{"formula": "Sn3S2Se", "sg": "C2/m", "case": "-1% uniaxial strain along [001]", "xc": "HSE06@PBE", "calculated minimum direct band gap [eV]": 0.494}
{"formula": "CdHgZnSe₃", "sg": "Imm2", "xc": "DFT-HSE06", "calculated minimum direct band gap [eV]": 1.175}
{"formula": "Sn₂BiNbO₆", "sg": "Amm2", "xc": "WC", "calculated minimum direct band gap [eV]": 2.359}
{"formula": "In₄AlGa₃P₆As₂", "sg": "Pm", "xc": "GLLB-SC", "calculated minimum direct band gap [eV]": 0.702}